First-principles data

With r2SCAN with HSE06 band edges, we obtain for the point defect Mg_{Ga} in Sr2GaNbO6 in #87 an unpaired-spin count for q = +1 of 0.00, an unpaired-spin count for q = 0 of 1 and an unpaired-spin count for q = -1 of 0.00.